the gas-phase dissociation GaH(OH)2⁺ → Ga(OH)2 + H⁺ / ωB97M-V//ωB97X-D3(BJ) (remark: not checked against measurements) / E_diss at 0 K 6.28 eV
wurtzite gallium nitride [#186], Be(Ga), net charge -1 e / HSE / dNN(Be–N) 1.83 Å / spring constant for stretching between beryllium and the closest nitrogen atom 1.4 eV/Å² / Be–N distance (2nd to 4th nearest N atoms) 1.84 Å / Be–N stretching force constant for the 2nd to 4th nearest N atoms 1.1 eV/Å²
amorphous HfO2 with 6.7 OH groups/nm², Cl atom (bonded to Al; accepting an H bond from O) of intact adsorbed AlMe2Cl, surface coverage 0.84 nm⁻² / PBEsol ΔSCF on r2SCAN+rVV10 geometries (remark: not checked against measurements; one small patch, and a learned potential made the glass) / core-level Cl 2p3/2 binding-energy shift (relative to Cl bonded to Al in gaseous AlMe2Cl) -2.20 eV
wurtzite aluminum nitride, Sc(Al)-H(i) associate, charge -1, Cs symmetry, local vibrational mode: the 3rd highest of 3 / r²SCAN / fractional contribution of the defect's hydrogen atom to the kinetic energy of the mode 0.94 / inclination to the c axis of the motion of the hydrogen atom in the defect 8 °
encounter complex for gas-phase formation of In(N(CH3)2)Cl2 and SiH3Cl from InCl3 and SiH3N(CH3)2 by ligand exchange, multiplicity = 1 / ωB97X-D3(BJ) / Si-Cl bond distance (bond that forms during the reaction) 3.86 Å / Mayer bond order (MBO) of the Si–Cl bond created during the reaction 0.00
a C dangling bond (backed by three Si) near the interface of SiO2 on the polar faces of 4H-SiC (model 4), 0.8 Å into the 4H-SiC from interface 2, the C face, (000-1), of 4H-SiC against SiO2, total charge 0, reaction: C• + H2 → C-H + H / r²SCAN (remark: one path at one site in one model; the same calculation in HSE06 missed its lab check) / ΔEIS vs. DB⁰ + H2(g) 0.27 eV / transition-state energy relative to the isolated neutral dangling bond and gas-phase H2 0.87 eV / final-state energy relative to the isolated neutral dangling bond and gas-phase H2 0.33 eV / ΔE(∞), reactants and products each at infinite separation 0.32 eV
gas-phase dissociative electron attachment e⁻ + HfH(NMe2)2 → Hf(NMe2)2⁻ + H / ωB97M-V//ωB97X-D3(BJ) (remark: not checked against measurements) / Eth (thermochemical, 0 K) 3.03 eV
a-InGaZnO4 (cooling rate 270 K/ps), In atom (bonded to 6 O; 2.79 Å from the defect) at interstitial H (charge +1; as a hydroxyl; nearest metals Ga at 2.5 Å, Ga at 2.6 Å, Ga at 2.7 Å, In at 2.8 Å and Zn at 2.8 Å) / r²SCAN (remark: not checked against measurements; a learned potential made the glass; without the cell's charged background, about 0.2 eV higher per unit of positive charge; with the core hole its sign may differ) / initial-state chemical shift of the In 1s binding energy from its mean in the defect-free film -0.06 eV / initial-state In 1s core-level binding energy shift relative to the same atom in the defect-free structure 0.18 eV
the gas-phase reaction BF3(py) → BF3 + pyridine, py: pyridine / r2SCAN-D4//PBE0-D3(BJ) (remark: this method missed its lab check) / BDE_298 103.8 kJ/mol
polar orthorhombic (Pca21) ZrO2 with Ti on 3.12% of the cation sites, stress-free, one quasi-random Zr31TiO64 cell, uniform polarization reversal with oxygen crossing the cation planes, through Pbcm / r2SCAN+rVV10 / mean displacement of the anion sublattice relative to the cation sublattice 0.700 Å / Z* of an anion averaged over its travel -2.02 e
an isolated pair of neutral B and Ta atoms, lowest electronic state found, relative to the separate atoms / scalar-relativistic LDA (remark: not checked against measurements) / pair potential V(r) at r = 0.45 Å 776.8 eV / pair potential V(r) at r = 0.5 Å 564.3 eV / pair potential V(r) at r = 0.6 Å 314.9 eV
surface reaction AlH(CH3)2F* + RuF4* ⟶ Ru(CH3)F4* + AlH(CH3)F* on the Al-terminated RuAl(100) slab / harmonic transition-state theory on optB88-vdW//rev-vdW-DF2 (remark: the same calculation in rev-vdW-DF2 missed its lab check on barriers; the barrier may be too low, as DFT didn't follow the whole path) / lg(kf/s⁻¹) at 200 °C, site-normalised, unit coverages -2.1 / lg(kf/s⁻¹) at 300 °C, site-normalised, unit coverages 0.5 / lg(kf/s⁻¹) at 400 °C, site-normalised, unit coverages 2.3 / log10 of the reverse rate constant in s⁻¹ at 300 °C, per site at unit coverages 2.3
Ruddlesden-Popper Sr3Ti2O7, (001) film clamped to the lattice of LaNiO3, space group Ccce, the ideal Ruddlesden-Popper cell's axes a ≤ b / PBEsol on r2SCAN+rVV10 geometries (remark: not checked against measurements) / ⟨Z*aa⟩ of O -3.13 e / average Born dynamical charge of O along b -3.13 e / avg. O Born effective charge (BEC, cc component) -2.74 e
cadmium telluride [#216], three-layer twin on (111), upper and lower faces combined / HSE06 on r2SCAN geometries (remark: not checked against measurements) / fault energy per unit area 9.1 mJ/m²
amorphous TiO2 with 4.1 OH/nm², RuO4 adsorbed, 1.46 nm² surface unit cell / r2SCAN+rVV10 (remark: one patch of a glass that a learned potential made) / supercell dipole moment change due to adsorption, positive when the positive end points to the vacuum 0.12 e Å / ΔZPE for adsorption 0.03 eV / adsorption entropy from harmonic vibrational frequencies at 250 °C and 1 bar -156 J/(mol K)
reaction Zn(Me-amd)(C2H5)* → Zn(Me-amd)* + C2H5* on Ir(111), Me-amd: N,N'-dimethylacetamidinate / harmonic transition-state theory on optB88-vdW//rev-vdW-DF2 (remark: the same calculation in rev-vdW-DF2 missed its lab check on barriers; an earlier saddle may be higher) / log10 kf(200 °C) in s⁻¹ 9.2 / log10 kf(300 °C) in s⁻¹ 9.8 / log10 kf(400 °C) in s⁻¹ 10.2 / log10 of the reverse rate constant in s⁻¹ at 300 °C, per site at unit coverages 5.4 / log10 of the reactive sticking coefficient at 300 °C 0.0